Calculated properties

PBEsol run on hexagonal PbNi₄CaSi₂ in No. 187, Cu at the Ni position (7-fold site), 1 in every 16 substituted finished: density of states within about 0.4 eV of the Fermi level = 0.578 states/eV per atom
PBEsol run on orthorhombic FeNi₃ in No. 65, Cu at the Ni position (next to 2 Fe and 10 Ni), Cu doping level: 8.33% finished: density of states within about 0.4 eV of the Fermi level = 1.054 states/eV per atom, spin polarisation near the Fermi level = -57.47 %, net spin moment of the cell = 17.05 μB, largest spin moment on one atom = 2.622 μB
r²SCAN run on cubic LiTi in No. 221 finished: density of states within about 0.4 eV of the Fermi level = 0.815 states/eV per atom, spin polarisation near the Fermi level = -12.93 %, largest spin moment on one atom = 0.813 μB
r²SCAN run on orthorhombic WTaO₄ in No. 65 finished: density of states within about 0.4 eV of the Fermi level = 0.414 states/eV per atom
MS2 run on AuCuSn2 in P3m1, In substituting for Sn (site 1 of 6), 16.7% In finished: density of states within about 0.4 eV of the Fermi level = 0.337 states/eV per atom
r2SCAN+D3(BJ) run on tetragonal Cu₂SrSb₂ in No. 129, neutral antisite Cu on the Sb sublattice (5-fold site), 30-atom supercell finished: density of states within about 0.4 eV of the Fermi level = 0.226 states/eV per atom
PBEsol run on cubic W₂CoTa in No. 216, neutral W monovacancy (next to 4 Co and 4 W), 32-atom supercell (remark: not the ground state) finished: density of states within about 0.4 eV of the Fermi level = 0.802 states/eV per atom, spin polarisation near the Fermi level = 2.45 %, net spin moment of the cell = 8.952 μB, largest spin moment on one atom = 1.276 μB
LDA run on half-Heusler SnCuMg, Al at the Mg position, 1 in every 8 substituted finished: density of states within about 0.4 eV of the Fermi level = 0.312 states/eV per atom
r2SCAN+D3(BJ)-ATM run on FeB-type LaSi, neutral Si monovacancy, 32-atom supercell finished: density of states within about 0.4 eV of the Fermi level = 0.818 states/eV per atom
PBE run on PtGe2 in Pnnm, under +1% of biaxial strain in the (100) plane finished: density of states within about 0.4 eV of the Fermi level = 0.399 states/eV per atom
PBEsol run on Hf2ZrSe5Te, sheet (remark: doubtful) finished: density of states within about 0.4 eV of the Fermi level = 0.147 states/eV per atom
TPSS run on cubic Cr in No. 229, neutral vacancy, 32-atom supercell finished: density of states within about 0.4 eV of the Fermi level = 0.765 states/eV per atom
PBE run on fluorite-type CoSi₂ finished: density of states within about 0.4 eV of the Fermi level = 0.348 states/eV per atom
r2SCAN+D3(BJ)-ATM run on MgYAg in P31m, neutral Ag-on-Y antisite, 27-atom cell finished: density of states within about 0.4 eV of the Fermi level = 0.746 states/eV per atom
PBEsol run on triclinic NbTa₅C₃ in No. 1, neutral antisite Nb on the C sublattice (next to 1 Nb and 5 Ta), 36-atom supercell finished: density of states within about 0.4 eV of the Fermi level = 0.438 states/eV per atom
PBE+U run on monoclinic MoVTiHfO₈ in No. 3 finished: density of states within about 0.4 eV of the Fermi level = 0.262 states/eV per atom, spin polarisation near the Fermi level = 54.03 %, largest spin moment on one atom = 1.780 μB
PBEsol run on rhombohedral AgMg in No. 166 finished: density of states within about 0.4 eV of the Fermi level = 0.296 states/eV per atom
PBEsol run on trigonal Si₃C in No. 156, neutral antisite C on the Si sublattice (site 3 of 9), 36-atom supercell finished: density of states within about 0.4 eV of the Fermi level = 0.234 states/eV per atom
LDA run on Pt6GaSn in P4/mmm finished: density of states within about 0.4 eV of the Fermi level = 0.448 states/eV per atom
r²SCAN run on orthorhombic ordered W₀.₇₅Mo₀.₂₅Si₂ in No. 65, neutral Si monovacancy (next to 3 Mo, 5 Si and 2 W), 36-atom supercell finished: density of states within about 0.4 eV of the Fermi level = 0.285 states/eV per atom
PBE run on trigonal Mg₂Li in No. 164, Pb at the Mg position (next to 12 Mg), 1 in every 16 substituted (remark: doubtful) finished: density of states within about 0.4 eV of the Fermi level = 0.392 states/eV per atom
r2SCAN+SOC run on InGaPSb in R3m, neutral In vacancy, 28-atom cell finished: density of states within about 0.4 eV of the Fermi level = 0.198 states/eV per atom
rev-vdW-DF2 run on monoclinic MoNb₃S₈ in No. 8 finished: density of states within about 0.4 eV of the Fermi level = 0.538 states/eV per atom
PBEsol run on HfSeTe, Sb at the Se position in a sheet, Sb doping level: 14.3% finished: density of states within about 0.4 eV of the Fermi level = 0.214 states/eV per atom